Formula & Space group & Method & Remark & Energy of mixing ΔE$_{mix}$ (reference states: TiO$_{2}$ and GeO$_{2}$, both in space group P63/mmc) [meV/atom] \\
\hline
TiGeO4 & P63mc & HSE06 & doubtful: it includes the strain energy of another functional's geometry & -53.16 \\
Ti$_{3}$GeO$_{8}$ & P3m1 & MACE-MPA-0 (machine-learned potential) & doubtful: the cell and its end members may not have kept one structure & -21.06 \\
TiGe3O8 & P3m1 & PBEsol & doubtful: the cell and its end members may not have kept one structure & -24.12 \\